Task: estimate the r2SCAN+rVV10 result for a single Ge adatom on bare MgO(100).
Answer: shortest interatomic distance to O at the equilibrium adsorption site (lowest in energy) 2.00 angstrom, zad − z_top(clean) at the lowest-energy site 2.08 angstrom, net Bader charge at the lowest-energy adsorption site -0.15 e and absolute value of the Hirshfeld-projected spin moment on the adatom, most stable site 1.38 Bohr magnetons

Q: What does rev-vdW-DF2 give for one adsorbed Al atom on the bare (110) surface of RuO2?
A: The shortest interatomic distance to O at the equilibrium adsorption site (lowest in energy) is 1.83 angstrom, the zad − z_top(clean) at the lowest-energy site is 0.82 angstrom, the net Bader charge at the lowest-energy adsorption site is 1.79 e and the absolute value of the Hirshfeld-projected spin moment on the adatom, most stable site is 0.54 Bohr magnetons.